Calculated properties

| Compound | Case | Functional | Average Born effective charge of Hf [e] | Average Born effective charge of Zr [e] | Average Born effective charge of O [e] | Average Born effective charge of N [e] |
|---|---|---|---|---|---|---|
| N-doped tetragonal (P42/nmc) Hf₀.₅Zr₀.₅O₂ with N on 3.12% of anion sites and charge-compensating O vacancies on 1.56% of O sites | εxx = εyy = 0% referred to the polar phase's (111) plane, this phase's own lowest-energy orientation, one SQS realization, Hf₁₆Zr₁₆O₆₁N₂ | r²SCAN+rVV10 | 5.29 | 5.36 | -2.69 | -3.28 |